DFT results

CoFeZr in No. 74
functional: r²SCAN
site-projected magnetic moment of Zr: -0.53 Bohr magnetons
site-projected magnetic moment of Fe: 2.56 Bohr magnetons
site-projected magnetic moment of Co: 1.37 Bohr magnetons

Np2KBr6 in No. 12
functional: r2SCAN+rVV10
site-projected magnetic moment of Np: 4.00 Bohr magnetons

TiPuBa2O6 in No. 225
functional: r2SCAN+U
site-projected magnetic moment of Pu: 3.53 Bohr magnetons

PuKRb2F6 in No. 14
functional: r²SCAN
site-projected magnetic moment of Pu: 4.37 Bohr magnetons

CeCaRbBr6 in No. 163
functional: r2SCAN+U
site-projected magnetic moment of Ce: 1.01 Bohr magnetons

RuHfSr2O6 in No. 87
functional: r²SCAN
site-projected magnetic moment of Ru: 1.13 Bohr magnetons

TiAu4Zn5 in P4/mmm
functional: r²SCAN
site-projected magnetic moment of Ti: 0.78 Bohr magnetons

Mg2NiPd9 in P4/mmm
functional: r²SCAN
site-projected magnetic moment of Ni: 1.01 Bohr magnetons

Ca6Al2NF in Fm-3m
functional: r²SCAN
site-projected magnetic moment of Al: 0.12 Bohr magnetons

Co6Mn6Y in No. 71
functional: r²SCAN
site-projected magnetic moment of Y: -0.18 Bohr magnetons

Sc2NbCo5Si2 in P4/mbm
functional: r²SCAN
site-projected magnetic moment of Sc: -0.17 Bohr magnetons
site-projected magnetic moment of Nb: -0.19 Bohr magnetons

RuMg2La4Sr2O12 in No. 139
functional: r²SCAN
site-projected magnetic moment of Ru: 1.08 Bohr magnetons